- RhPdNi2Ge2 (space group P4mm, tetragonal), neutral Ge vacancy (next to 4 Ni, 1 Pd and 4 Rh), supercell of 24 atoms: DFT-LDA density of states within about 0.4 eV of the Fermi energy 0.767 states/eV per atom
- Ag2V3S6Se (space group P31m, trigonal), neutral antisite Ag on the vanadium sublattice, supercell of 36 atoms: DFT-LDA density of states within about 0.4 eV of the Fermi energy 0.351 states/eV per atom
- epsilon-Fe5Al8, Cd dopant on an Al site (12-fold site), 1-in-16 replacement: HISS density of states within about 0.4 eV of the Fermi energy 0.246 states/eV per atom, spin polarization near EF 3.01 %, total spin magnetic moment of the cell 24.38 μB, maximum spin magnetic moment on a single atom 2.904 μB
- Co3Ni2Cu5 (space group P3m1, trigonal), Pd dopant on a Cu site (site 2 of 5), 20% Pd doping: DFT-LDA density of states within about 0.4 eV of the Fermi energy 0.831 states/eV per atom, spin polarization near EF -47.79 %, total spin magnetic moment of the cell 5.919 μB, maximum spin magnetic moment on a single atom 1.637 μB
- Ti8MnWCo2 (space group C2/m): GGA-PBEsol density of states within about 0.4 eV of the Fermi energy 1.299 states/eV per atom
- CuIn2Sn2 (space group C2/c, monoclinic): rev-vdW-DF2 density of states within about 0.4 eV of the Fermi energy 0.424 states/eV per atom
- LaTe2S, neutral La vacancy in a sheet, supercell of 32 atoms: GGA-PBEsol density of states within about 0.4 eV of the Fermi energy 0.361 states/eV per atom
- PdCuAl2 (space group P4/mmm): GGA-PBEsol density of states within about 0.4 eV of the Fermi energy 0.209 states/eV per atom
- ordered VW2.5Mo2.5 (space group C2/m, monoclinic), neutral vanadium vacancy, supercell of 36 atoms: r2SCAN meta-GGA density of states within about 0.4 eV of the Fermi energy 0.516 states/eV per atom
- HfTa5C6 (space group C2/m), neutral C interstitial, 36-atom cell: GGA-PBEsol density of states within about 0.4 eV of the Fermi energy 0.275 states/eV per atom
- TiMo2NbTe7Se (space group Pm): mBEEF density of states within about 0.4 eV of the Fermi energy 0.592 states/eV per atom
- VMo (space group Pmmn, orthorhombic): GGA-PBEsol density of states within about 0.4 eV of the Fermi energy 0.845 states/eV per atom, Hill-averaged shear modulus GH 82.71 GPa, VRH-averaged elastic modulus E 222.6 GPa, ν_VRH 0.345
- Pt2Cu3Al4 (space group P2/m, monoclinic): GGA-PBEsol density of states within about 0.4 eV of the Fermi energy 0.353 states/eV per atom
- TiCuAl (space group Amm2, orthorhombic), Ag dopant on a Cu site (site 2 of 3), 1-in-12 replacement: HSE06 hybrid DFT density of states within about 0.4 eV of the Fermi energy 0.360 states/eV per atom, spin polarization near EF -1.18 %, total spin magnetic moment of the cell 17.27 μB, maximum spin magnetic moment on a single atom 1.293 μB
- Y4AlS3 (space group Cmmm), neutral Y vacancy (next to 2 Al and 4 S), 32-atom cell: HSE06 hybrid DFT density of states within about 0.4 eV of the Fermi energy 0.276 states/eV per atom
- Hf3MnIr2 (space group P4/mmm), neutral Ir-on-Mn antisite, 24-atom cell: TM density of states within about 0.4 eV of the Fermi energy 0.597 states/eV per atom
- Ti6CoNi2Pd3 (space group Cmmm, orthorhombic): r2SCAN meta-GGA density of states within about 0.4 eV of the Fermi energy 1.172 states/eV per atom, Hill-averaged shear modulus GH 45.96 GPa, VRH-averaged elastic modulus E 126.5 GPa, ν_VRH 0.377, longitudinal wave velocity of the polycrystalline aggregate 5.522 km s⁻¹, polycrystalline shear wave velocity 2.455 km s⁻¹
- La5Pb2O12 (space group C2/m, monoclinic): v2-sregTM density of states within about 0.4 eV of the Fermi energy 0.931 states/eV per atom
- Co2Pt5Ni5 (space group C2/m, monoclinic), neutral N at an interstitial site, supercell of 36 atoms: r2SCAN meta-GGA density of states within about 0.4 eV of the Fermi energy 0.955 states/eV per atom, spin polarization near EF -56.39 %, maximum spin magnetic moment on a single atom 2.171 μB
- Hf3WC4 (space group C2/m, monoclinic): v2-sregTM density of states within about 0.4 eV of the Fermi energy 0.214 states/eV per atom
- Ag5Al7 (space group Cmmm, orthorhombic): DFT-LDA density of states within about 0.4 eV of the Fermi energy 0.315 states/eV per atom
- Ti (space group P6/mmm, hexagonal), substitutional La atom (14-fold site), 5.56% La doping: GGA-PBEsol density of states within about 0.4 eV of the Fermi energy 1.251 states/eV per atom
- V2Pd9Al (space group P4/mmm, tetragonal): r2SCAN meta-GGA density of states within about 0.4 eV of the Fermi energy 0.766 states/eV per atom, spin polarization near EF 39.50 %, maximum spin magnetic moment on a single atom 1.509 μB
- MgRh6Si4 (space group P-6m2, hexagonal), neutral Rh vacancy (5-fold site), supercell of 33 atoms: v2-sregTM density of states within about 0.4 eV of the Fermi energy 0.373 states/eV per atom